Q: What does r²SCAN give for Al₂NbPt (#123) (-1.5% uniaxial strain along [001]) (remark: without LO-TO splitting)?
A: The highest-frequency Γ mode without LO–TO splitting is 343 cm-1.

Q: What does GGA-PBEsol give for C₆NbZr₅ (#164) (remark: without LO-TO splitting)?
A: The highest-frequency Γ mode without LO–TO splitting is 676 cm-1.

Task: estimate the HSE result for CuAuSn (F-43m).
Answer: min. optical phonon freq. at Γ (imag. as negative) 110.5 cm-1

Task: estimate the OFR2 result for InKS (#11) (+3% biaxial strain in the (001) plane, other dimensions held).
Answer: calculated bandgap 0.99 eV

Q: What does PET-OMAD-S (machine-learned potential) give for Al₃As₂P (#156)?
A: The V/N is 22.0 Å³/atom.

Task: estimate the GGA-PBEsol result for As₂BaO₈Zr (#12).
Answer: V/N 15.9 Å³/atom

Q: What does GGA-PBEsol give for CGe₃Si₃Zr (#25)?
A: The V/N is 19.3 Å³/atom.

Q: What does MACE-MPA-0 (machine-learned potential) give for YHfIrZn (F-43m)?
A: The polycrystalline P-wave velocity is 3.606 km s⁻¹, the aggregate shear-wave velocity VS is 1.358 km s⁻¹ and the Debye temperature ΘD from the average sound velocity is 170.7 K.

Q: What does GGA-PBEsol give for Sc3RuCu2 (P4/mmm)?
A: The in-plane ρ0 × λ (⊥ c) is 10.43 10⁻¹⁶ Ω m², the ρ0λ along c is 8.886 10⁻¹⁶ Ω m², the Poisson's ratio νH in the Hill approximation is 0.300, the polycrystalline P-wave velocity is 5.438 km s⁻¹, the aggregate shear-wave velocity VS is 2.906 km s⁻¹ and the Debye temperature ΘD from the average sound velocity is 380.8 K.

Q: What does HISS give for Al₂EuNiZn (#107)?
A: The V/N is 19.0 Å³/atom.

Q: What does HSE03+SOC give for InLa₂Si₂ (#71)?
A: The calculated bandgap is 0.00 eV.

Q: What does AM05 give for ZrNbAl (I4/mmm)?
A: The near-Fermi-level density of states (DOS, window half-width ≈ 0.4 eV) is 0.840 states/eV per atom.

Task: estimate the LDA (VWN) result for AgBaSiZn₂ (#107).
Answer: near-Fermi-level density of states (DOS, window half-width ≈ 0.2 eV) 0.401 states/eV per atom

Q: What does HSE give for ordered CdS₀.₇₅Te₀.₂₅ (#8)?
A: The min. optical phonon freq. at Γ (imag. as negative) is 34.57 cm-1.

Q: What does rVV10 give for ordered Bi₂Te₁.₅S₁.₅ (#31) (+1.5% shear strain between [010] and [100])?
A: The min. optical phonon freq. at Γ (imag. as negative) is 11.11 cm-1.

Task: estimate the r²SCAN result for ordered Mg₀.₅Cd₀.₅Te (#115) (+2.4% biaxial strain in the (001) plane).
Answer: calculated minimum direct band gap 1.851 eV

Task: estimate the MACE-MPA-0 (machine-learned potential) result for GaNSc₃ (#194).
Answer: ΔEf -1.06 eV/atom

Q: What does r²SCAN give for Cd₂O₈Zr₃ (#12) (-0.8% uniaxial strain along [001])?
A: The min. optical phonon freq. at Γ (imag. as negative) is 90.08 cm-1, the average high-frequency dielectric constant is 4.152 and the orientationally averaged refractive index in the long-wavelength limit is 2.038.

Task: estimate the OFR2 result for HgZn2SeTe2 (Imm2) (remark: doubtful: it includes the strain energy of another functional's geometry).
Answer: ΔEf -0.43 eV/atom

Task: estimate the MACE-MPA-0 (machine-learned potential) result for TaW₂ (#63) (on the lattice of W2Mo).
Answer: min. optical phonon freq. at Γ (imag. as negative) 131.4 cm-1

Q: What does r²SCAN give for NiTa (#123)?
A: The phonon-limited in-plane resistivity ρab at 300 K is 16.60 uOhm cm, the ρph(300 K) along c is 15.57 uOhm cm, the electron-phonon coupling constant λ is 0.659 and the electron mean free path λ (300 K) is 4.131 nm.

Task: estimate the HSE06+D3(BJ) result for PTeS2 (P1).
Answer: V/N 26.6 Å³/atom

Q: What does MACE-MPA-0 (machine-learned potential) give for COTi₈ (#225)?
A: The ΔEf is -0.73 eV/atom.

Q: What does r²SCAN give for AgNi7 (P4/mmm) (remark: without LO-TO splitting)?
A: The highest-frequency Γ mode without LO–TO splitting is 292 cm-1.